The (010) surface plane of ZrNiIr (Imma) (no spin) was studied in DFT (r2SCAN), where its surface energy equals 2.26 J m⁻².
Within r2SCAN+rVV10, tetragonal CsPb2Cl5 is found to have a D_calc of 5.08 g/cm3, an E_hull (compound itself excluded from the hull) of -20 meV atom⁻¹ and a cohesive energy of 3.40 eV atom⁻¹.
Within DD-RSH-CAM with spin-orbit coupling, BaHfF6 (Cmme) is found to have a computed bandgap of 13.18 eV.
Within r2SCAN+rVV10, the (22-1) surface plane of RuGa15Bi8P8 (C2) is found to have a surface energy of 0.73 J m⁻².
Within DFT (r2SCAN), the (001) surface plane of YRhO3 (Pnma) is found to have a surface energy of 1.86 J m⁻².
The (010) surface of Y3Pd (Pnma) was studied in DFT (r2SCAN) (remark: on (010), next to Y), where its CH4 dissociation barrier relative to the adsorbed molecule at the r2SCAN level equals 0.69 eV, its ΔE‡_diss from CH4(g) (r²SCAN) equals 0.533 eV, its r2SCAN energy of CH4 fragments coadsorbed on neighboring sites equals -1.39 eV and its TS energy for CH4 bond scission calculated with the r2SCAN meta-GGA equals 0.53 eV.
Ca2ZrTiSi2O10 (P-1) was studied in hybrid DFT (HSE06), where its computed minimum direct band gap equals 5.09 eV.
Within HSEsol, GaAlSb2 (R3m) is found to have a V/N of 28.4 Å³/atom.